[r²SCAN+rVV10] bare RuAl (110) substrate, C atom (bonded to 3 H and Ga, and to Ru of the surface; one of 2 alike) of intact adsorbed GaMe3, coverage 1.00 per nm² (remark: at best metastable, as a reacted form is lower): shortest C–H bond length = 1.09 Å, largest bond length d(C–H) = 1.11 Å, C-Ga bond distance = 2.02 Å, C–Ru bond length to the surface = 2.57 Å, height above the topmost non-hydrogen atom of the adsorbate-free surface = 2.7 Å
[scalar-relativistic r²SCAN] free pair of neutral fluorine and scandium atoms, lowest electronic state found, the interaction energy over the bare nuclei's repulsion (remark: not checked against measurements): screening function φ(0.9 Å) = 0.0157, screening function φ(1 Å) = 0.0104, screening function φ(1.1 Å) = 0.00630, screening function φ(1.2 Å) = 0.00311, screening function φ(1.3 Å) = 0.000660, screening function φ(1.4 Å) = -0.00115
[ωB97M-V//ωB97X-D3(BJ)] gas-phase dissociative electron attachment e⁻ + 2-C4F6 → CF3CC + CF3⁻, parent molecule: hexafluoro-2-butyne (remark: not checked against measurements): thermodynamic threshold (T = 0 K) = 3.67 eV
[RPBE//PBE0-D3(BJ)] gas-phase reaction Al(EtCp) → Al(CH3) + cyclo[C(CH2)CHCHCHCH] (remark: not checked against measurements): reaction enthalpy Δ_rH at T = 298 K = 208.9 kJ mol⁻¹
[r2SCAN] crystalline InP (F-43m) containing 6.25 C_In impurities per hundred In sites (1.2×10²¹ cm⁻³), periodic array of neutral dopants, at the undoped r2SCAN+rVV10 lattice, site symmetry 3m, no spin-orbit coupling (remark: not checked against measurements; another form is close in energy, and other methods may prefer it): C character of the CBM = 4.4 %, conduction band edge spin splitting (minority minus majority) = 0.031 eV
[r²SCAN on HSE06 geometries] alpha-quartz SiO2 (P3221), interstitial Au, charge +2, spin 1/2, about C2 symmetry, nucleus: Si with 4 O at 1.57 to 1.70 Å, 2.88 Å from the atom with the most spin, mean of 2 alike (remark: the isotropic part lacks core polarization): ²⁹Si isotropic hyperfine coupling constant = 6.31 MHz, ²⁹Si anisotropic hyperfine parameter b (with A∥ = a + 2b) = 0.32 MHz
[ωB97M-V/SMD//B3LYP-D4 with no outer waters] Pb(H2PO4)(H2O)4⁺ (aq), roughly square pyramidal, singlet, ligand bound by 1 phosphoryl O, protonated at phosphoryl O ×2; ligand, in any protonation state: phosphate: IAO net charge q(Pb) = 1.34 e, IAO-derived net charge of bound H2PO4 = -0.67 e, IAO charge per coordinated H2O (avg.) = 0.08 e, partial charge on the most positive H atom from intrinsic atomic orbital analysis = 0.438 e
[rev-vdW-DF2//r²SCAN+rVV10] adsorbate-free Si0.75Ge0.25(001)-(2×1), reaction SiH3CH3(g) → SiH2CH3* + H* (dissociative adsorption) at the two atoms of one dimer (bare Si and bare Si), 2.41 nm² cell (remark: not checked against measurements; one random arrangement of the alloy): pre-reaction adsorption energy, negative when bound = -0.61 eV, reaction energy ΔE, separated reactants → product = -2.06 eV
[r²SCAN on HSE06 geometries] sapphire (Al2O3), Ge_Al-v_O, charge 0, spin 1/2, about C1 symmetry, nucleus: Al with 5 O at 1.82 to 1.98 Å, 3.18 Å from the atom with the most spin: ²⁷Al C_Q = 3.62 MHz, atomic spin population (Voronoi partitioning) = 0.111 electrons
[r²SCAN+rVV10] a single Cu adatom on monolayer 1T-HfS2 (remark: may depend on the cell and k-mesh): nearest-neighbor S distance at the saddle point of the minimum-barrier hop = 2.13 Å, Δz from the clean surface's topmost atom, at the saddle point of the hop with the lowest activation energy = 0.94 Å, q_Bader(TS), lowest-barrier hop = 0.51 e, size of the adatom's Hirshfeld spin moment at the activated state of the easiest hop = 0.00 μB
[PBEsol on HSE06 geometries] zinc-blende SiGe, P_Ge-v_Si, an ordered alloy, charge -2, spin 1/2, about Cs symmetry, nucleus: Si with 4 Ge at 2.41 to 2.47 Å, 2.47 Å from the atom with the most spin, mean of 2 alike: atomic spin population (Voronoi partitioning) = 0.059 electrons
[RPBE//r²SCAN+rVV10] W(110) + 3.5 Cl nm⁻² (terrace), etch step *WOCl + *Cl → WOCl2(g) (the W is an adatom, and takes Cl from the terrace), 1.13 nm² cell (remark: not checked against measurements; the open-shell product is less sure): ΔE_r for forming the separated products = 4.22 eV, desorption energy (E_des) of the gas-phase product = 3.37 eV, desorption energy of the gaseous product from its lowest adsorbed form found = 3.70 eV
[rev-vdW-DF2] H-transfer step from adsorbed N(CH3)3 to the Ru(0001) surface, N(CH3)3* → CH3N(CH2)CH3* + H* (remark: this method missed its lab check): E_a from the adsorbed reactant = 0.64 eV, apparent activation energy relative to the gas-phase reactant = -0.67 eV
[r2SCAN] monoclinic β-Ga2O3 (C2/m) with 2.5% of the Ga atoms replaced by Hf (9.5×10²⁰ cm⁻³), periodic array of neutral dopants, site beside 6 O, at the undoped r2SCAN lattice, no spin-orbit coupling (remark: not checked against measurements): doping-induced valence band edge shift (aligned at the host cores) = -0.039 eV, unfolded spectral weight of the valence band maximum = 96 %, Hf-projected weight of the valence-band edge = 0.0 %, E_C(doped) − E_C(undoped) with the host cores aligned = 0.028 eV, retained spectral weight at the conduction band minimum (CBM) = 98 %, Hf character of the CBM = 0.7 %
[transition-state theory on r²SCAN+rVV10] amorphous Si3N4 with 4.3 NH2 and 4.3 NH per nm², reaction RuCpEt(CO)2 → RuC9H10O2* (in which the surface's Si-N bond parts; RuCpEt(CO)2 = dicarbonyl(cyclopentadienyl)(ethyl)ruthenium) at a full inhibitor layer of acetic acid (bound by AcOH + NH2* → C2H3O2* + NH3; 4.3 per nm²), 1.16 nm² cell, gas at 10 Pa (remark: not checked against measurements; its edge-sharing tetrahedra may be unusually reactive; one patch of a glass that a learned potential made; the product can fall back, so it assumes a further step that takes 1 s; the slab has a lower form; with estimated vibrations): log10 of the net rate per site in s⁻¹ at 150 °C, ignoring competing reactions = -14.7, log10 of the net rate per site in s⁻¹ at 250 °C, ignoring competing reactions = -12.6, log10 of the net rate per site in s⁻¹ at 350 °C, ignoring competing reactions = -12.2
[optB86b-vdW] 3-layer WS2 nanosheet with AbA BaB AbA interlayer registry, sites lettered from the bottom, anions in capitals (remark: not checked against measurements): theoretical VBM–CBM gap = 1.23 eV